We ran HSE06 hybrid DFT on K_{i} diffusion in cubic scandium sesquioxide (path: the lowest for long-range travel, charge +1) (remark: a rival form or path lies close; not checked against measurements) and found that its minimum eigenvalue of ΔPij = Pij(saddle) − ⟨Pij(ground state)⟩, averaged over orientations, P being the elastic dipole tensor (positive for expansion) is -0.7 eV, its middle eigenvalue of ΔP = P_saddle − ⟨P_ground state⟩, with ⟨ ⟩ the average over orientations (positive for lattice expansion) is 6.8 eV and its largest principal value of the saddle-point elastic dipole tensor relative to the orientationally averaged ground-state dipole tensor (positive for lattice expansion) is 13.2 eV.
We ran HSE06 hybrid DFT on Ar_{i} diffusion in cubic boron monoarsenide (space group F-43m, no. 216) (path: the lowest for long-range travel, charge 0) (remark: not checked against measurements) and found that its minimum eigenvalue of ΔPij = Pij(saddle) − ⟨Pij(ground state)⟩, averaged over orientations, P being the elastic dipole tensor (positive for expansion) is -4.4 eV, its middle eigenvalue of ΔP = P_saddle − ⟨P_ground state⟩, with ⟨ ⟩ the average over orientations (positive for lattice expansion) is -3.0 eV and its largest principal value of the saddle-point elastic dipole tensor relative to the orientationally averaged ground-state dipole tensor (positive for lattice expansion) is 19.6 eV.
When diffusion of the Si_{Ni}-v_{Ni} complex in Ni (nickel) (path: the lowest for long-range travel) is calculated with DFT (PBEsol) (remark: a rival form or path lies close; the same calculation in RPBE missed its lab check), the minimum eigenvalue of ΔPij = Pij(saddle) − ⟨Pij(ground state)⟩, averaged over orientations, P being the elastic dipole tensor (positive for expansion) is -0.9 eV, the middle eigenvalue of ΔP = P_saddle − ⟨P_ground state⟩, with ⟨ ⟩ the average over orientations (positive for lattice expansion) is 0.2 eV and the largest principal value of the saddle-point elastic dipole tensor relative to the orientationally averaged ground-state dipole tensor (positive for lattice expansion) is 7.7 eV.
We ran DFT (PBEsol) on Zr migration by the interstitial mechanism in HfSiO4 (space group I41/amd) (path: the lowest for long-range travel along one line, charge +2) (remark: not checked against measurements) and found that its minimum eigenvalue of ΔPij = Pij(saddle) − ⟨Pij(ground state)⟩, averaged over orientations, P being the elastic dipole tensor (positive for expansion) is -6.7 eV, its middle eigenvalue of ΔP = P_saddle − ⟨P_ground state⟩, with ⟨ ⟩ the average over orientations (positive for lattice expansion) is 1.8 eV and its largest principal value of the saddle-point elastic dipole tensor relative to the orientationally averaged ground-state dipole tensor (positive for lattice expansion) is 9.3 eV.
We ran r2SCAN meta-GGA on Ga_{i} diffusion in cubic yttrium sesquioxide (space group Ia-3, no. 206) (path: the lowest for long-range travel, charge +3) (remark: not checked against measurements) and found that its minimum eigenvalue of ΔPij = Pij(saddle) − ⟨Pij(ground state)⟩, averaged over orientations, P being the elastic dipole tensor (positive for expansion) is -11.2 eV, its middle eigenvalue of ΔP = P_saddle − ⟨P_ground state⟩, with ⟨ ⟩ the average over orientations (positive for lattice expansion) is -0.7 eV and its largest principal value of the saddle-point elastic dipole tensor relative to the orientationally averaged ground-state dipole tensor (positive for lattice expansion) is 2.0 eV.
When diffusion of the Ru_{Nb}-v_{Nb} complex in Nb (columbium) (path: the lowest for long-range travel) is calculated with RPBE (remark: an unconfirmed saddle; the same calculation in PBEsol missed its lab check), the minimum eigenvalue of ΔPij = Pij(saddle) − ⟨Pij(ground state)⟩, averaged over orientations, P being the elastic dipole tensor (positive for expansion) is -1.2 eV, the middle eigenvalue of ΔP = P_saddle − ⟨P_ground state⟩, with ⟨ ⟩ the average over orientations (positive for lattice expansion) is 2.7 eV and the largest principal value of the saddle-point elastic dipole tensor relative to the orientationally averaged ground-state dipole tensor (positive for lattice expansion) is 2.7 eV.
When Cl migration by the interstitial mechanism in zinc-blende ZnS (space group F-43m) (path: the lowest for long-range travel, charge +1) is calculated with HSE06 hybrid DFT (remark: a rival form or path lies close; not checked against measurements), the minimum eigenvalue of ΔPij = Pij(saddle) − ⟨Pij(ground state)⟩, averaged over orientations, P being the elastic dipole tensor (positive for expansion) is -1.9 eV, the middle eigenvalue of ΔP = P_saddle − ⟨P_ground state⟩, with ⟨ ⟩ the average over orientations (positive for lattice expansion) is -1.3 eV and the largest principal value of the saddle-point elastic dipole tensor relative to the orientationally averaged ground-state dipole tensor (positive for lattice expansion) is 2.2 eV.
We ran DFT (PBEsol) on diffusion of the Se_{C}-v_{C} complex in C (carbon) (space group Fd-3m, no. 227) (path: the lowest for long-range travel, charge 0) (remark: depends on the cell's size; a rival form or path lies close; the same calculation in r2SCAN missed its lab check) and found that its minimum eigenvalue of ΔPij = Pij(saddle) − ⟨Pij(ground state)⟩, averaged over orientations, P being the elastic dipole tensor (positive for expansion) is -22.6 eV, its middle eigenvalue of ΔP = P_saddle − ⟨P_ground state⟩, with ⟨ ⟩ the average over orientations (positive for lattice expansion) is 22.8 eV and its largest principal value of the saddle-point elastic dipole tensor relative to the orientationally averaged ground-state dipole tensor (positive for lattice expansion) is 37.3 eV.
When Mn migration by the vacancy mechanism in rock-salt TiN (space group Fm-3m) (path: the lowest for long-range travel, on Ti's site, paired with a vacancy of Ti) is calculated with RPBE (remark: a rival form or path lies close; not checked against measurements), the minimum eigenvalue of ΔPij = Pij(saddle) − ⟨Pij(ground state)⟩, averaged over orientations, P being the elastic dipole tensor (positive for expansion) is 2.5 eV, the middle eigenvalue of ΔP = P_saddle − ⟨P_ground state⟩, with ⟨ ⟩ the average over orientations (positive for lattice expansion) is 11.3 eV and the largest principal value of the saddle-point elastic dipole tensor relative to the orientationally averaged ground-state dipole tensor (positive for lattice expansion) is 19.5 eV.
We ran HSE06 hybrid DFT on S_{i} diffusion in c-boron nitride (path: the lowest for long-range travel, charge +2) (remark: a change of spin could lower the barrier; a rival form or path lies close; not checked against measurements) and found that its minimum eigenvalue of ΔPij = Pij(saddle) − ⟨Pij(ground state)⟩, averaged over orientations, P being the elastic dipole tensor (positive for expansion) is -16.6 eV, its middle eigenvalue of ΔP = P_saddle − ⟨P_ground state⟩, with ⟨ ⟩ the average over orientations (positive for lattice expansion) is 3.5 eV and its largest principal value of the saddle-point elastic dipole tensor relative to the orientationally averaged ground-state dipole tensor (positive for lattice expansion) is 6.8 eV.
When Au_{i} diffusion in wurtzite beryllium monoxide (path: the lowest for long-range travel within one plane, charge +1) is calculated with r2SCAN meta-GGA (remark: a rival form or path lies close; not checked against measurements), the minimum eigenvalue of ΔPij = Pij(saddle) − ⟨Pij(ground state)⟩, averaged over orientations, P being the elastic dipole tensor (positive for expansion) is -6.5 eV, the middle eigenvalue of ΔP = P_saddle − ⟨P_ground state⟩, with ⟨ ⟩ the average over orientations (positive for lattice expansion) is 2.3 eV and the largest principal value of the saddle-point elastic dipole tensor relative to the orientationally averaged ground-state dipole tensor (positive for lattice expansion) is 12.6 eV.
When diffusion of the S_{O}-v_{O} complex in anatase titanium(IV) oxide (path: the lowest for long-range travel, charge +2) is calculated with r2SCAN meta-GGA (remark: a rival form or path lies close; not checked against measurements), the minimum eigenvalue of ΔPij = Pij(saddle) − ⟨Pij(ground state)⟩, averaged over orientations, P being the elastic dipole tensor (positive for expansion) is -3.2 eV, the middle eigenvalue of ΔP = P_saddle − ⟨P_ground state⟩, with ⟨ ⟩ the average over orientations (positive for lattice expansion) is 5.1 eV and the largest principal value of the saddle-point elastic dipole tensor relative to the orientationally averaged ground-state dipole tensor (positive for lattice expansion) is 8.0 eV.
We ran DFT (PBEsol) on diffusion of the Pt_{Ta}-v_{Ta} complex in θ-tantalum(III) nitride (space group P-6m2, no. 187) (path: the lowest for long-range travel within one plane) (remark: not checked against measurements) and found that its minimum eigenvalue of ΔPij = Pij(saddle) − ⟨Pij(ground state)⟩, averaged over orientations, P being the elastic dipole tensor (positive for expansion) is -0.1 eV, its middle eigenvalue of ΔP = P_saddle − ⟨P_ground state⟩, with ⟨ ⟩ the average over orientations (positive for lattice expansion) is 1.6 eV and its largest principal value of the saddle-point elastic dipole tensor relative to the orientationally averaged ground-state dipole tensor (positive for lattice expansion) is 15.3 eV.
When diffusion of the Hf_{Ga}-v_{Ga} complex in GaP (gallium monophosphide) (path: the lowest for long-range travel, charge -2) is calculated with DFT (PBEsol) (remark: a rival form or path lies close; not checked against measurements), the minimum eigenvalue of ΔPij = Pij(saddle) − ⟨Pij(ground state)⟩, averaged over orientations, P being the elastic dipole tensor (positive for expansion) is -1.8 eV, the middle eigenvalue of ΔP = P_saddle − ⟨P_ground state⟩, with ⟨ ⟩ the average over orientations (positive for lattice expansion) is 3.3 eV and the largest principal value of the saddle-point elastic dipole tensor relative to the orientationally averaged ground-state dipole tensor (positive for lattice expansion) is 7.1 eV.
When Fe_{i} diffusion in argutite (germanium(IV) oxide) (path: the lowest for long-range travel along one line, charge +2) is calculated with r2SCAN meta-GGA (remark: a change of spin could lower the barrier; the supercell may bias an open shell's anisotropy; not checked against measurements), the minimum eigenvalue of ΔPij = Pij(saddle) − ⟨Pij(ground state)⟩, averaged over orientations, P being the elastic dipole tensor (positive for expansion) is 1.4 eV, the middle eigenvalue of ΔP = P_saddle − ⟨P_ground state⟩, with ⟨ ⟩ the average over orientations (positive for lattice expansion) is 5.1 eV and the largest principal value of the saddle-point elastic dipole tensor relative to the orientationally averaged ground-state dipole tensor (positive for lattice expansion) is 5.1 eV.
We ran r2SCAN meta-GGA on Sn_{i} diffusion in MgO (magnesium monoxide) (path: the lowest for long-range travel, charge +2) (remark: not checked against measurements) and found that its minimum eigenvalue of ΔPij = Pij(saddle) − ⟨Pij(ground state)⟩, averaged over orientations, P being the elastic dipole tensor (positive for expansion) is -7.1 eV, its middle eigenvalue of ΔP = P_saddle − ⟨P_ground state⟩, with ⟨ ⟩ the average over orientations (positive for lattice expansion) is 4.9 eV and its largest principal value of the saddle-point elastic dipole tensor relative to the orientationally averaged ground-state dipole tensor (positive for lattice expansion) is 17.7 eV.